the first intermediate in the aqueous cleavage of the Si-C bond of SiF3-CH2OH (a cluster model of a low-k film, as made or after a plasma) by HF2⁻, 3 further explicit waters, etchant at 1 mol/L, associative path; at this point: adduct | ωB97M-V/SMD//B3LYP-D4 | Si-C Wiberg bond order (bond to the leaving group) 0.75 | intrinsic atomic orbital charge on the central Si 1.94 e | intrinsic atomic orbital charge on the leaving C -0.49 e
the third transition state in the aqueous cleavage of the Si-C bond of Si(OH)2F-CH3 (a cluster model of a low-k organosilicate) by two HF, 3 further explicit waters, etchant at 1 mol/L, its parts already together, associative path; at this point: Si-C breaks and H transfer | ωB97M-V/SMD//B3LYP-D4 | Si-C Wiberg bond order (bond to the leaving group) 0.40 | intrinsic atomic orbital charge on the central Si 1.95 e | intrinsic atomic orbital charge on the leaving C -0.91 e
first intermediate in the aqueous cleavage of the Si-C bond of Si(OH)2F-CH2SiH3 (a cluster model of SiC or SiCO) by two HF, 3 further explicit waters, etchant at 1 mol/L, its parts already together, associative path; at this point: adduct | ωB97M-V/SMD//B3LYP-D4 | Si-C Wiberg bond order (bond to the leaving group) 0.75 | intrinsic atomic orbital charge on the central Si 1.87 e | intrinsic atomic orbital charge on the leaving C -1.12 e
first intermediate in the aqueous cleavage of the Si-C bond of SiF3-CH3 (a cluster model of a low-k organosilicate) by F⁻, 6 further explicit waters, etchant at 1 mol/L, associative path; at this point: adduct | ωB97M-V/SMD//B3LYP-D4 | Si-C Wiberg bond order (bond to the leaving group) 0.79 | intrinsic atomic orbital charge on the central Si 1.94 e | intrinsic atomic orbital charge on the leaving C -0.94 e
second transition state in the aqueous cleavage of the Si-C bond of SiF3-C6H5 (a cluster model of a low-k film, as made or after a plasma) by OH⁻, 3 further explicit waters, etchant at 1 mol/L, associative path; at this point: Si-O forms | ωB97M-V/SMD//B3LYP-D4 | Si-C Wiberg bond order (bond to the leaving group) 0.70 | intrinsic atomic orbital charge on the central Si 1.89 e | intrinsic atomic orbital charge on the leaving C -0.41 e | Si-O Wiberg bond order (forming bond) 0.05
the second intermediate in the aqueous cleavage of the Si-C bond of SiF3-C(SiH3)3 (a cluster model of SiC or SiCO) by HF2⁻, 3 further explicit waters, etchant at 1 mol/L, associative path; at this point: adduct | ωB97M-V/SMD//B3LYP-D4 | Si-C Wiberg bond order (bond to the leaving group) 0.60 | intrinsic atomic orbital charge on the central Si 1.90 e | intrinsic atomic orbital charge on the leaving C -1.43 e
intermediate in the aqueous cleavage of the Si-C bond of Si(OH)-CH2 at a corner of the cage Si4(CH2)6, whose other corners bear H (a cluster model of SiC) by OH⁻, 3 further explicit waters, etchant at 1 mol/L, associative path; at this point: adduct | ωB97M-V/SMD//B3LYP-D4 | Si-C Wiberg bond order (bond to the leaving group) 0.77 | intrinsic atomic orbital charge on the central Si 1.53 e | intrinsic atomic orbital charge on the leaving C -1.08 e
first transition state in the aqueous cleavage of the Si-C bond of Si(OSiH3)(OH)2-CH3 (a cluster model of a low-k organosilicate) by two HF, 3 further explicit waters, etchant at 1 mol/L, its parts already together, associative path; at this point: Si-F forms and 2 H transfers | ωB97M-V/SMD//B3LYP-D4 | Si-C Wiberg bond order (bond to the leaving group) 0.80 | intrinsic atomic orbital charge on the central Si 1.80 e | intrinsic atomic orbital charge on the leaving C -0.92 e | Si-F Wiberg bond order (forming bond) 0.23